DFT results

With PBE, we obtain for a (001)-oriented NaCl-type hafnium carbide surface (11.5 Å thick film) an E_vac − EF of 4.16 eV. When HfC (Fm-3m) is measured, the work function is 3.3 eV (approximate value).

With PBEsol, we obtain for a (010)-oriented Sc₄AlInN₆ surface in No. 12 (4.7 Å thick film) an E_vac − EF of 3.31 eV.

Calculations on GeGa₂Te₄ in No. 160 with rev-vdW-DF2 (remark: doubtful: the k-mesh, or the interpolation on it, may be too coarse) yield a density of states N(E) averaged over approximately EF ± 0.2 eV of 0.257 states/eV per atom.

With PBEsol, we obtain for a thin (010)-oriented layer of cobalt monoboride (≈11 Å thick, B → P substitution at the outermost B sites) an E_vac − EF of 5.08 eV.

Calculations on Fe substituting for Cr in WCr2P3 in P-6m2 (1 in 8) with r2SCAN+rVV10 (remark: doubtful) yield a substitution energy of 0.44 eV.

Calculations on N substituting for O in monoclinic NaOH in P21/m (1 in 8) with PBE yield a total spin magnetic moment of the cell of 1 μB and a highest spin magnetic moment among all atomic sites of 0.790 μB.

Calculations on a 2D sheet of TiPS₃ in No. 148 (2 layers thick) with LDA (remark: doubtful) yield a DOS(EF) of 0.707 states/eV per atom and a highest spin magnetic moment among all atomic sites of 0.004 μB.

With HSE06@PBE, we obtain for a (110)-oriented rock-salt magnesium selenide surface in No. 225 (5.8 Å thick film) an ionization potential of 5.15 eV.